ReIr5 (Cmmm), +3% biaxial strain in the (001) plane, other dimensions held; hybrid DFT (HSE06); density of states within about 0.2 eV of the Fermi level 0.605 states/eV per atom; energy relative to the unstrained cell 67.26 meV/atom; mean in-plane stress, positive in tension 23.50 GPa
orthorhombic AlB2N3 (Imm2, no. 44), +2% biaxial strain in the (010) plane; DD-RSH-CAM; computed smallest direct gap 5.763 eV
trigonal ZnSiN2 (P3m1, no. 156); GLLB-SC; hole mass (harmonic mean over directions) 0.828 m_e
NaK2AgO2 (I4/mmm); DFT (PBEsol); mean electron effective mass 0.82 electron masses
cubic Pd7Ni (Fm-3m, no. 225); DFT (r2SCAN); net magnetic moment 0.50 μB per atom
monoclinic ordered SiS0.5Te0.5Se (Cm, no. 8); rVV10; mean electron effective mass 0.56 electron masses
monoclinic AgLiCdO2 (C2/m, no. 12); DFT (PBEsol); lowest optical phonon at the zone centre (negative if imaginary) -62.54 cm⁻¹
PtPd2Mg (P4/mmm); PET-OMAD-S (machine-learned potential) (remark: without LO-TO splitting); highest zone-center phonon frequency 269 cm⁻¹